Calculated properties

compound, system, functional, remark, C_Q (e²qQ/h) of ¹⁷O [MHz], quadrupolar asymmetry parameter ηQ
amorphous InGaZnO4, "O atom (bonded to 2 In, 1 Ga and 1 Zn; 3.65 Å from the defect) at an O vacancy (charge +2; the missing O was bonded to 3 In and 1 Ga; nearest metals Ga at 2.1 Å, In at 2.3 Å, In at 2.4 Å, In at 2.5 Å and Zn at 3.1 Å)", r2SCAN, such values missed their lab check; a learned potential made the glass; includes a lasting rearrangement of the glass, -3.32, 0.21